Calculated properties

Compound & Symmetry & System & Method & Remark & Result \\
\hline
θ-CuAl2 & I4/mcm, tetragonal & (101) facet, 5.6 Å thin film & PBEsol & - & surface energy 1.31 J/m2 \\
TaMgSrBaO6 & F-43m, cubic & potassium dopant on a strontium site, 1 of 4 replaced & r2SCAN+SOC & - & density of states within about 0.4 eV of the Fermi level 0.742 states/eV per atom \\
Bi3Sr7O2 & I4/mmm, tetragonal & lead dopant on a strontium site (site 3 of 3), 1 of 14 replaced & r2SCAN+SOC & - & density of states within about 0.4 eV of the Fermi level 0.193 states/eV per atom \\
CuCoC8N12 & Cmmm, orthorhombic & - & rev-vdW-DF2 & not the ground state & volume 14.7 Å³/atom \\